DFT (LDA) gives NaBaSeF (space group P4/nmm) an orientationally averaged electronic relative permittivity εr,∞ of 4.188 and a directionally averaged long-wavelength refractive index of 2.047.
SOGGA predicts that ZnHfN2 (space group R-3m) has a heat of formation of -0.98 eV/atom.
PET-MAD-S 1.6 (machine-learned potential) predicts that MgLaAg2Ga2 (space group P-3m1) has a lowest optical-branch frequency at the BZ center (negative for an imaginary mode) of 58.89 cm^-1.
DFT-PBEsol predicts that ScHfRhZn (space group P4mm) has a resistivity ρ at 300 K of 48.7 μΩ·cm.
DFT-PBEsol predicts that Sb2Se3 (space group R-3c) has a theoretical bandgap energy of 0.00 eV. In the lab, Sb2Se3 (phase not stated) shows a band gap of 1.2 eV (direct, approximate value).
PET-OMAD-S (machine-learned potential) gives Ta8AlGaGe2 (space group P422) (-1.2% (001) biaxial strain) a lowest optical-branch frequency at the BZ center (negative for an imaginary mode) of 87.07 cm^-1.
PET-OMAD-S (machine-learned potential) gives BiScO3 (space group R3c) an elastic constant C44 of 43.14 GPa, a highest Gamma-point phonon wavenumber of the calculated cell of 641.8 cm^-1, an isotropic Poisson ratio (VRH) of 0.311, a polycrystalline P-wave velocity of 4.688 km s⁻¹, a transverse elastic wave velocity in the polycrystal of 2.454 km s⁻¹ and a ΘD (elastic) of 343.3 K.
AM05+SOC predicts that AuZn3 (space group Pm-3m) (on the lattice of AuNi3) has an electronic DOS in a window of about ±0.2 eV centered on the Fermi energy of 0.186 states/eV per atom and an average band velocity magnitude at EF of 14.25 10⁵ m/s.
DFT-r2SCAN gives SrRuRhP2 (space group I-4m2) a 300 K lattice-scattering resistivity in the basal plane of 22.20 μΩ·cm, a phonon contribution to the c-axis resistivity at room temperature of 72.71 μΩ·cm, an electron-phonon interaction constant lambda of 0.327 and a mean free path of electrons at room temperature of 8.049 nm.
SCAN predicts that Ti4WRu3 (space group I4/mmm) has a heat of formation of -0.66 eV/atom.
rev-vdW-DF2+U gives CaNi4O8 (space group R-3m) (under uniaxial strain of -0.5% in the [0001] direction) a net magnetization of 0.15 μB/atom.
HSE12s predicts that PbCr2O6 (space group P-31m) has a mean atomic volume of 11.7 A^3/atom.
r²SCAN+rVV10 gives Sn2Hg2SeTe3 (space group R3m) an electronic DOS in a window of about ±0.2 eV centered on the Fermi energy of 0.371 states/eV per atom.
DFT-PBEsol predicts that Ti2TaNbC4 (space group Pmm2) has a ΘD (elastic) of 774.9 K.
DFT-PBEsol predicts that CaGaAlSe4 (space group Cmcm) (remark: doubtful) has an electron effective mass of 0.46 m₀.
optB88-vdW gives SnGe5Si2 (space group R3m) an electronic DOS in a window of about ±0.2 eV centered on the Fermi energy of 0.035 states/eV per atom.